[optPBE-vdW] TaSnPt2Se8 [Pm, No. 6], two-dimensional (2D) nanosheet, 1-layer: formation energy per atom = -0.36 eV per atom